Calculated properties

[r2SCAN+rVV10] ordered Cs0.5Rb0.5F [No. 123]: magnetic moment = 0.00 μB per atom
[PBEsol+DMFT at 600 K, paramagnetic] CoNa2S2 [No. 72], double counting: following, kelvin: 600: DMFT band gap in the paramagnetic phase = 2.3 eV, largest screened local moment along one axis from paramagnetic DMFT = 2.7 μB, maximum instantaneous local moment along a single axis (DMFT) = 2.79 μB
[r2SCAN] Na3Sn5 [No. 139]: theoretical density = 5.32 g/cm3, cohesive energy E_c = 2.57 eV/atom, total density of states (TDOS) at E_F = 0.43 per eV per atom
[r2SCAN+D4] Br2IOP [No. 62]: cell volume per atom = 30.4 Å³/atom